With PBEsol, we obtain for the band of the antisymmetric deformation of CH3 bonded to In (4 modes per cell) at the reacting site after the step O-SiMe3* + InMe3 → O-InMe2* + SiMe4 (earlier: SiMe3(NMe2) binds at O-H and loses NMe2 as HNMe2) on α-cristobalite SiO2(101) surface with 4.9 single silanol groups per nm² (in-plane cell area of 1.6 nm²) (remark: not checked against measurements; another conformer than in r2SCAN+rVV10; the product may have lower forms) an IR intensity per cell with the field normal to the surface of 2.0 km/mol.

Calculations on the band of the O-H stretch of hydrogen-bonded OH bonded to two Al and Zn (the lower in wavenumber of 2 such; one mode per cell) at the reacting site after the step O-SiMe3* + ZnEt2 → O-ZnEt* + SiMe3Et (earlier: SiMe3(NMe2) binds at O-H and loses NMe2 as HNMe2) on hydroxylated alpha-Al2O3 (0001) carrying 15.3 × 10¹⁴ bridging OH/cm² (in-plane cell area of 1.4 nm²) with PBEsol (remark: not checked against measurements; another conformer than in r2SCAN+rVV10; the product may have lower forms; rough, from few k-points) yield a per-cell infrared absorption intensity summed over x and y in the surface plane of 830 km/mol.

With r²SCAN+rVV10, we obtain for the band of the Hf-Cl stretch of Cl bonded to Hf (2 modes per cell) at the reacting site after the step O-HfCl3* + H2O → O-HfCl2(OH)* + HCl (earlier: HfCl4 binds at O-H and loses Cl as HCl) on hydroxylated (-111)-oriented monoclinic HfO2 surface with 2.3 × 10¹⁴ terminal and 2.3 × 10¹⁴ bridging OH per cm² (in-plane cell area of 1.3 nm²) (remark: not checked against measurements; the product may have lower forms; less sure, as it couples to atoms that were held) an IR intensity per cell with the field normal to the surface of 35 km/mol.

Calculations on the band of the bend of SiH bonded to two Ge and Si (the higher in wavenumber of 2 such; one mode per cell) at the reacting site after the step SiH2* → SiH* + H* (bridging neighbouring atoms of two dimers in one row (Ge and Ge)) on otherwise clean Si(001)-(2×1) surface (in-plane cell area of 2.4 nm²) with r²SCAN+rVV10 (remark: not checked against measurements; the product may have lower forms) yield an IR intensity per cell with the field normal to the surface of 0.0 km/mol.

With PBEsol, we obtain for the band of the bend of OH bonded to Ga and Si (the lower in wavenumber of 2 such; one mode per cell) at the reacting site after the step O-SiH2(NHtBu)* + H2O → O-SiH2(OH)* + tBuNH2 (earlier: SiH2(NHtBu)2 binds at O-H and loses NHtBu as tBuNH2) on amorphous InGaZnO4 with 6.9 OH per nm² (1.2 nm² cell) (remark: not checked against measurements; one small patch, and a learned potential made the glass; the product may have lower forms; less sure, as it couples to atoms that were held) an IR intensity per cell with the field normal to the surface of 0.9 km/mol.

With rev-vdW-DF2, we obtain for the band of the umbrella of CH3 bonded to C (2 modes per cell) at the reacting site after the step ZnEt2 → ZnEt* + Et* on clean Rh(111) (in-plane cell area of 1.0 nm²) (remark: not checked against measurements; the product may have lower forms) an IR intensity per cell with the field normal to the surface of 3.1 km/mol.

With rev-vdW-DF2, we obtain for the band of the twist of CH2 bonded to two C (mixed with the rock of CH3 bonded to C; bend of CH bonded to two C and Ru; one mode per cell) at the reacting site after the step N-H* + Ru(EtCp)(dmpd) → N-Ru(EtCp)* + Hdmpd (dmpd = 2,4-dimethylpentadienyl) on β-Si3N4(0001) with 6.0 NH2 and 6.0 NH per nm² (1.5 nm² cell) (remark: not checked against measurements; the product may have lower forms) an IR intensity per cell with the field normal to the surface of 0.9 km/mol.

With PBEsol, we obtain for the band of the up-and-down vibration of H bonded to three Co (one mode per cell) at the reacting site after the step aniline → NHPh* + H* (aniline dissociates at a bond to H) on clean Co(0001) (in-plane cell area of 0.8 nm²) (remark: not checked against measurements; the product may have lower forms) an IR intensity per cell with the field normal to the surface of 0.6 km/mol.